DFT results

Task: estimate the r²SCAN+rVV10 result for xilingolite (Pb₃Bi₂S₆) (at 300 kelvin).
Answer: frequency at 50% cumulative lattice thermal conductivity 31 cm-1 and frequency at 90% cumulative lattice thermal conductivity 135 cm-1

Task: estimate the DFT-r2SCAN result for ordered In₀.₅Al₀.₅BO₃ (R3̄) (at 300 kelvin).
Answer: frequency at 50% cumulative lattice thermal conductivity 91 cm-1 and frequency at 90% cumulative lattice thermal conductivity 305 cm-1

Q: What does DFT-r2SCAN give for EuZnAsF (P4/nmm) (at 300 K)?
A: The frequency at 50% cumulative lattice thermal conductivity is 47 cm-1 and the frequency at 90% cumulative lattice thermal conductivity is 124 cm-1.

Task: estimate the r²SCAN+rVV10 result for Al2 Ba1 Se4 (Cccm) (at 600 kelvin).
Answer: frequency at 50% cumulative lattice thermal conductivity 41 cm-1 and frequency at 90% cumulative lattice thermal conductivity 159 cm-1

Task: estimate the r²SCAN+rVV10 result for Bi1 K1 Te2 (R3̄m) (at 300 kelvin).
Answer: frequency at 50% cumulative lattice thermal conductivity 42 cm-1 and frequency at 90% cumulative lattice thermal conductivity 97 cm-1

Task: estimate the DFT-r2SCAN result for Dy1 O6 Rh1 Sr3 (R3̄c) (at 300 kelvin).
Answer: frequency at 50% cumulative lattice thermal conductivity 66 cm-1 and frequency at 90% cumulative lattice thermal conductivity 162 cm-1

Q: What does DFT-r2SCAN give for As1 Cr1 Fe1 O3 Sr2 (P4/nmm) (at 600 kelvin)?
A: The frequency at 50% cumulative lattice thermal conductivity is 60 cm-1 and the frequency at 90% cumulative lattice thermal conductivity is 246 cm-1.

Task: estimate the DFT-r2SCAN result for Nd1 O8 Rb1 W2 (C2/c) (at 600 kelvin).
Answer: frequency at 50% cumulative lattice thermal conductivity 52 cm-1 and frequency at 90% cumulative lattice thermal conductivity 399 cm-1

Q: What does DFT-r2SCAN give for SrNb4O6 (P4/mmm) (at 300 K)?
A: The frequency at 50% cumulative lattice thermal conductivity is 201 cm-1 and the frequency at 90% cumulative lattice thermal conductivity is 562 cm-1.

Q: What does r²SCAN+U give for F1 Mo1 O4 P1 (C2/m) (at 600 kelvin)?
A: The frequency at 50% cumulative lattice thermal conductivity is 77 cm-1 and the frequency at 90% cumulative lattice thermal conductivity is 298 cm-1.

Q: What does DFT-r2SCAN give for Ca1 O4 Ru1 (I4₁/amd) (at 300 kelvin)?
A: The frequency at 50% cumulative lattice thermal conductivity is 58 cm-1 and the frequency at 90% cumulative lattice thermal conductivity is 178 cm-1.

Q: What does DFT-r2SCAN give for Al1 Ce3 S7 Zn1 (P6₃) (at 300 kelvin)?
A: The frequency at 50% cumulative lattice thermal conductivity is 36 cm-1 and the frequency at 90% cumulative lattice thermal conductivity is 95 cm-1.

Task: estimate the r²SCAN+rVV10 result for beta-hafnium nitride bromide (at 600 kelvin).
Answer: frequency at 50% cumulative lattice thermal conductivity 77 cm-1 and frequency at 90% cumulative lattice thermal conductivity 162 cm-1

Task: estimate the DFT-r2SCAN result for MgScRhO4 (Imma) (at 300 K).
Answer: frequency at 50% cumulative lattice thermal conductivity 78 cm-1 and frequency at 90% cumulative lattice thermal conductivity 179 cm-1

Task: estimate the DFT-r2SCAN result for Be3 O4 Sr1 (P6̄2c) (at 600 kelvin).
Answer: frequency at 50% cumulative lattice thermal conductivity 265 cm-1 and frequency at 90% cumulative lattice thermal conductivity 623 cm-1

Q: What does r²SCAN+U give for Mg2NiO3 (C2/m) (at 600 K)?
A: The frequency at 50% cumulative lattice thermal conductivity is 107 cm-1 and the frequency at 90% cumulative lattice thermal conductivity is 344 cm-1.